When a neutral vacant magnesium site (Va_{Mg}) in MgSiO3 [#155] (40-atom cell, from the pure elements) is calculated with r²SCAN (remark: doubtful: it includes the strain energy of another functional's geometry), the formation enthalpy is 8.47 eV.
We ran PBE on neutral lithium in an interstitial position (Li_{i}) in ReO3-type AlF3 (32-atom cell, F-rich) (remark: doubtful: it includes the strain energy of another functional's geometry) and found that its formation enthalpy is 2.69 eV.
We ran r²SCAN+D3(BJ) on a neutral selenium-on-palladium antisite (Se_{Pd}) (next to 6 Te) in ordered PdTeSe0.5S0.5 [#156] (36-atom cell, from the pure elements) (remark: doubtful: it includes the strain energy of another functional's geometry) and found that its formation enthalpy is 1.54 eV.
We ran rev-vdW-DF2 on a neutral Cu-on-S antisite in famatinite Cu3SbS4 [I-42m] (32-atom cell, from the pure elements) (remark: doubtful: it includes the strain energy of another functional's geometry) and found that its formation enthalpy is 1.66 eV.
When a neutral vacant hafnium site (Va_{Hf}) (site 1 of 2) in GeHf5N8 [#82] (28-atom cell, from the pure elements) is calculated with PBE, the formation enthalpy is 11.01 eV.
We ran PBEsol on a neutral palladium-on-sodium antisite (Pd_{Na}) in PdNa2C2 [#164] (under -2% of biaxial strain in the (0001) plane (on the ordered crystal's own axes), 30-atom cell, from the pure elements) and found that its formation enthalpy is 2.16 eV.
When a neutral Al-on-P antisite in GaAl3PAs3 [Pm] (32-atom cell, from the pure elements) is calculated with PBEsol, the formation enthalpy is 3.81 eV.
We ran vdW-DF-C09 on a neutral vacant palladium site (Va_{Pd}) (6-fold site) in Pd2KO3 [#166] (24-atom cell, from the pure elements) (remark: doubtful: it includes the strain energy of another functional's geometry) and found that its formation enthalpy is 2.88 eV.
We ran r²SCAN on a neutral vacant aluminum site (Va_{Al}) (site 3 of 3) in Al3CrO6 [#146] (40-atom cell, from the pure elements) (remark: doubtful: it includes the strain energy of another functional's geometry) and found that its formation enthalpy is 9.61 eV.
We ran r²SCAN+D4 on a neutral vacant aluminum site (Va_{Al}) (site 1 of 2) in AlGa2Sb3 [#156] (36-atom cell, from the pure elements) (remark: doubtful: it includes the strain energy of another functional's geometry) and found that its formation enthalpy is 2.70 eV.
When a neutral vacant gallium site (Va_{Ga}) (site 2 of 3) in Al3Ga3PSb5 [#156] (36-atom cell, from the pure elements) is calculated with PET-OMat-S (machine-learned potential), the formation enthalpy is 1.99 eV.
We ran PBEsol on a neutral vacant silicon site (Va_{Si}) in NiSi [#59] (32-atom cell, Ni-rich) and found that its formation enthalpy is 0.39 eV.